First-principles data

formula; space group; case; functional; remark; theoretical band gap [eV]; experiment
monoclinic GeSi2O6; No. 5; -1.6% uniaxial strain along [001]; PBEsol; -; 4.52; -
cubic SnSiO4; No. 216; on the lattice of GeSiO4; PBE0@PBE; -; 6.90; -
trigonal CdHgSSe; No. 156; -1% biaxial strain in the (0001) plane; PBE0; -; 1.21; -
cubic silver monobromide; No. 225; on the lattice of AgCl; PW91+SOC; -; 0.61; unstrained AgBr (NaCl structure, Fm-3m): band gap 2.68 eV (indirect, at low temperature)
SnSi3O8; Immm; -; PBE; doubtful; 3.29; -
tetragonal Rb3Ca2Cl7; No. 139; +2% biaxial strain in the (110) plane; LDA; -; 4.53; -
delafossite LaCuO2; -; -; HSE06; -; 3.91; -
MoCo; R-3m; -; PBE; not the ground state; 0.00; -